Computed values

Ir7Ni (Fm-3m, cubic) by PBEsol => cell volume per atom 13.8 Å³ per atom
Al4AuCo3 (P3m1, trigonal) by PBEsol => average DOS within approximately ±0.2 eV of the Fermi level 0.831 states/eV per atom, near-E_F spin polarization -40.12 %, maximum site-projected spin moment 1.398 μ_B
Mg3Zn3S2Se4 (P3m1), at 1 GPa by WC => conduction-band effective mass 0.16 m_0
BrCClY2 (P1, triclinic) by rev-vdW-DF2 => calculated electronic band gap 0.86 eV
Pb3CdSe4 (Amm2), at 2 GPa by HSE06 => calculated electronic band gap 0.77 eV
BeHg3STe3 (R3m, rhombohedral) by SevenNet-0 (machine-learned potential) => C44 8.52 GPa, VRH Poisson's ratio 0.386, speed of sound (longitudinal, polycrystalline) 2.787 km/s, isotropic aggregate V_S 1.200 km/s, Debye temperature derived from elastic moduli 129.5 K
IrMn (P4/mmm, tetragonal), +1.5% biaxial strain in the (001) plane by LDA => average DOS within approximately ±0.4 eV of the Fermi level 0.985 states/eV per atom, maximum site-projected spin moment 1.722 μ_B, MCA energy (positive for easy-axis anisotropy) 0.324 meV atom⁻¹, magneto-crystalline anisotropy energy (MAE) per volume (positive values favour an easy axis) 4.165 MJ/m³, orbital part of the moment on the most strongly magnetic element 0.045 μ_B, strain energy per atom 8.800 meV atom⁻¹
AgNiSn6 (R-3, rhombohedral) by LDA => average DOS within approximately ±0.4 eV of the Fermi level 0.431 states/eV per atom